Calculated properties

formula	space group	case	functional	remark	result
O_i in a-InGaZnO4	-	at a site where it rests at charge 0 as a peroxide ion, with O bonded to Ga at 2.04 Å, Zn at 2.16 Å, In at 2.27 Å, and O bonded to Ga at 2.06 Å, Ga at 2.15 Å, In at 2.42 Å, Fermi level at the conduction band minimum, against ½O2	r2SCAN meta-GGA	a learned potential made the glass; not checked against measurements, and a related check on crystals missed; one site in one model	formation energy (charge 0) 0.57 eV; formation energy (charge -2) -0.63 eV
β-ZrF4(100)	-	ligand transfer F* + SiCl(CH3)3 → Cl* + SiF(CH3)3, which hands Cl to a top Zr atom (originally bonded to 6 F), 1.54 nm² cell	r2SCAN+rVV10	this method missed its lab check on barriers; a lower path may exist	activation barrier (from the adsorbed state) 1.00 eV; transition-state energy (relative to the separated reactants) -0.05 eV; reverse barrier (from the adsorbed products) 0.97 eV; overall barrier (largest rise from any state to a later one, desorption included) 1.00 eV
clean RuAl(110) slab	-	O atom (bonded to Al and 2 Ru of the surface) of reacted RuO4 (split into O2Ru (on Al and Ru) and 2 × O (on Al and Ru)), coverage 1.00 × 10¹⁴ cm⁻²	RPBE ΔSCF on r2SCAN+rVV10 geometries	not checked against measurements; other products may be lower	core-level O 1s binding-energy shift (relative to O bonded to Ru in gaseous RuO4, after adding the adsorbate-free surface's work function) -4.67 eV
hexagonal 2H-MoS2 (P63/mmc) with Mo sites 2% occupied by V (3.7×10²⁰ dopants/cm³)	-	periodically doped bulk layered solid, neutral dopants, cell held at the pristine r2SCAN+rVV10 size and shape, no spin-orbit interaction	TASK on r2SCAN+rVV10 geometries	not checked against measurements	shift of the valence band edge on doping (aligned at the host's cores) 0.054 eV; spectral weight kept by the valence band edge 97 %; share of the valence band edge on V 3.7 %; shift of the conduction band edge on doping (aligned at the host's cores) 0.019 eV; spectral weight kept by the conduction band edge 98 %; share of the conduction band edge on V 0.9 %
Sr in place of Zr at the 180° domain wall on (010) in polar orthorhombic (Pca21) ZrO2	-	with the tetragonal pattern reversed and the polar layers in register, which is locally Pbca, charge -2, defect at (0, 0, 0) of the non-polar parent's cell, one defect per 54 Å² of wall, wall moving with oxygen crossing the cation plane	r2SCAN on r2SCAN+rVV10 geometries	not checked against measurements; uncorrected for its images' field, which can attract the wall	barrier for the wall to step through the defect (easier direction) 0.714 eV; barrier for the wall to step through the defect (harder direction) 0.782 eV; highest overall climb for the wall to pass the defect (easier direction) 0.800 eV; highest overall climb for the wall to pass the defect (harder direction) 0.880 eV
nitrogen substituting for selenium in a free-standing 2H Janus MoSSe single layer	-	-	dielectric-dependent range-separated hybrid r2SCAN	such values missed their lab check	transition level above valence band (+1/0) 0.25 eV; transition level below conduction band (+1/0) 2.34 eV; transition level relative to the vacuum level (+1/0) -6.08 eV; transition level above valence band (0/-1) 1.26 eV; transition level below conduction band (0/-1) 1.33 eV; transition level relative to the vacuum level (0/-1) -5.07 eV
Si(111) with one F on each top Si atom	-	etch step (*Si)3Si• + Br2(g) → (*Si)3SiBr + Br(g) (the dangling bond taking Br from Br2), surface area of 1.15 nm² per cell	HSE06-D3(BJ)//r2SCAN+rVV10 with a CCSD(T) cluster correction	this method missed its lab check on barriers; no saddle was found; semilocal DFT tends to lower or remove radicals' barriers; the barrier from the intact adsorbed state is unknown	overall barrier (largest rise from any state to a later one, desorption included) 0.04 eV
2nd Si-N scission intermediate (Si nitride model cluster: Si(NH2)(OH)2-NHSiH3, etching species: HF2⁻, solvent: water)	-	3 further explicit waters, etchant at 1 mol/L, associative path; at this point: adduct	ωB97M-V/SMD//B3LYP-D4	-	Si-N Wiberg bond order (bond to the leaving group) 0.45; intrinsic atomic orbital charge on the central Si 1.87 e; intrinsic atomic orbital charge on the leaving N -0.95 e; Si-F Wiberg bond order (new bond) 0.55
a-In-Zn-O (cation ratio In:Zn = 2:1)	-	O atom (of those within 4 Å) whose 1s level changes most at an O vacancy (charge 0)	HSE06 ΔSCF on r2SCAN geometries	not checked against measurements; a learned potential made the glass; some sites may ionize in a larger cell	core-level O 1s binding-energy shift (relative to its element's mean in the defect-free film, mean over 5 sites) -0.09 eV; core-level O 1s binding-energy shift (relative to its element's mean in the defect-free film, lowest of 5 sites) -0.34 eV; core-level O 1s binding-energy shift (relative to its element's mean in the defect-free film, highest of 5 sites) 0.41 eV; scatter (1σ) of the core-level O 1s binding-energy shift (over 5 sites) 0.29 eV
a-Ga-Zn-O (cation ratio Ga:Zn = 5:1)	-	O atom (bonded to 2 Ga and 1 Zn at 1.88 to 1.92 Å), non-defective cell, melt-quench realization 2	r2SCAN meta-GGA	such values missed their lab check; a learned potential made the glass	quadrupole coupling C_Q of ¹⁷O 3.91 MHz; field-gradient asymmetry η 0.73
Si(110) surface with its remaining dangling bonds terminated by H	-	reaction SiH2CH3* → SiH* + CH4(g) (elimination from an adsorbed fragment; the group's CH3 leaves with one of its own H atoms) at two bonded surface atoms (Ge-SiH2CH3 and Ge-H), A = 1.25 nm² per surface cell	rev-vdW-DF2//r2SCAN+rVV10	not checked against measurements	activation barrier (from the start of the path) 2.58 eV; reverse barrier (from the adsorbed products) 1.07 eV
amorphous mixed oxide of indium, gallium and zinc in the atomic proportions 4:2:3	-	O atom (bonded to 3 In and 1 Zn; 3.00 Å from the defect) at an O vacancy (charge +2; the missing O was bonded to 2 In and 1 Ga; nearest metals In at 2.3 Å, In at 2.3 Å, Ga at 2.4 Å, Zn at 2.6 Å and Zn at 3.4 Å)	r2SCAN meta-GGA	such values missed their lab check; a learned potential made the glass	quadrupole coupling C_Q of ¹⁷O -2.78 MHz; field-gradient asymmetry η 0.62
an isolated pair of neutral H and Cr atoms	-	lowest electronic state found, positive if the Cr end is positive	scalar-relativistic r2SCAN	-	dipole moment (1.2 Å apart) 1.79 D; dipole moment (1.3 Å apart) 1.99 D
the reaction H2* + Cl* → HCl* + H* on Al-terminated θ-CuAl2(001)	-	-	rev-vdW-DF2	this method missed its lab check	activation barrier from the separately adsorbed reactants 1.44 eV
CH3F adsorbed on the Si-terminated NbSi2(10-12) surface	-	-	optB88-vdW//rev-vdW-DF2	the same calculation in rev-vdW-DF2 missed its lab check on binding energies	harmonic free energy of adsorption at 10 Pa (200 °C) 0.79 eV; harmonic free energy of adsorption at 10 Pa (300 °C) 0.99 eV; harmonic free energy of adsorption at 10 Pa (400 °C) 1.19 eV
the gas-phase reaction Ni(thd)2 → Ni(thd) + thd	-	thd: 2,2,6,6-tetramethyl-3,5-heptanedionato	ωB97M-V//PBE0-D3(BJ)	not checked against measurements; spin-contaminated; a ground state's spin is unsure	bond dissociation enthalpy at 298 K 384.6 kJ/mol; Gibbs energy of reaction at 298 K and 1 bar 310 kJ/mol; Gibbs energy of reaction at 500 K and 1 bar 257 kJ/mol; Gibbs energy of reaction at 700 K and 1 bar 204 kJ/mol
GaH3⁻ formation through loss of neutral C2H4 in DEA to gaseous GaH3(C2H4)	-	-	r2SCAN-D4//ωB97X-D3(BJ)	not checked against measurements	thermochemical threshold energy at 0 K -0.04 eV
the gas-phase reaction TiF4(CO) → TiF4 + CO	-	-	PBE0-D3(BJ)	not checked against measurements	bond dissociation enthalpy at 298 K 11.8 kJ/mol; reaction entropy at 298 K and 1 bar 117 J/(mol K)
Pt3Zr5	P6_3/mcm	crystal structure from r2SCAN	r2SCAN + Boltzmann transport with a constant relaxation time	this method missed its lab check on Hall coefficients for a constant mean free path; may not be converged; so anisotropic that a polycrystal's value can lie far from the mean	ordinary weak-field Hall coefficient at 295 K (negative if electron-like) (field along a) 0.554 ×10⁻¹⁰ m³/C; ordinary weak-field Hall coefficient at 295 K (negative if electron-like) (field along c) 5.45 ×10⁻¹⁰ m³/C; ordinary weak-field Hall coefficient at 295 K (negative if electron-like) (averaged over directions) 2.19 ×10⁻¹⁰ m³/C
an isolated pair of neutral As and Tc atoms	-	lowest electronic state found, the interaction energy over the bare nuclei's repulsion	scalar-relativistic r2SCAN	not checked against measurements; r2SCAN's free Tc atom has a configuration that isn't the lowest in CCSD(T)	screening function (1.6 Å apart) 0.000571; screening function (1.8 Å apart) 2.45e-05; screening function (2 Å apart) -0.000220; screening function (2.2 Å apart) -0.000316
etch reaction of GeH2(GeH3)-GeH3 with NH4⁺/HF2⁻ (germanium cluster model, Ge-Ge bond breaking, aqueous)	-	with 3 extra waters treated explicitly, 1 mol L⁻¹ preassembled etchant, direct pathway involving no adduct	PBE0-D3(BJ)/SMD//B3LYP-D4	this method missed its lab check	Gibbs energy of the reactant complex relative to the separated reactants (25 °C) 25.9 kJ/mol; Gibbs energy of the first intermediate relative to the separated reactants (with the bond broken and a new group on the center, 25 °C) 150.4 kJ/mol; Gibbs energy of the second intermediate relative to the separated reactants (with the bond broken and a new group on the center, 25 °C) 158.3 kJ/mol; Gibbs energy of the product complex relative to the separated reactants (25 °C) 50.0 kJ/mol
added lithium atom in borosilicate glass with B:Si = 4:15	-	Fermi level at the middle of the band gap	DD-PBE0 on r2SCAN geometries	not checked against measurements; the glass is a bond-switching model	most stable charge state 1 e
the gas-phase reaction HfMeCl3 → HfCl3 + Me	-	-	a collision-limit estimate on ωB97M(2)//PBE0-D3(BJ)	not checked against measurements	log10 of an upper bound on the high-pressure rate constant in s⁻¹ (200 °C) -18.3; log10 of an upper bound on the high-pressure rate constant in s⁻¹ (300 °C) -12.1; log10 of an upper bound on the high-pressure rate constant in s⁻¹ (400 °C) -7.7
one N atom replacing one O atom in amorphous In-Ga oxide (In:Ga atomic ratio 1:1)	-	site: O, original bonds: O–In 2.05 Å, O–In 2.06 Å, O–In 2.09 Å	HSE06 hybrid DFT	a learned potential made the glass; not checked against measurements, and a related check on crystals missed; a single hole may be bound too weakly; one site in one model	transition level below conduction band (+1/0) 0.32 eV; transition level below conduction band (0/-1) 0.43 eV; transition level above valence band (+1/0) 2.18 eV; transition level above valence band (0/-1) 2.07 eV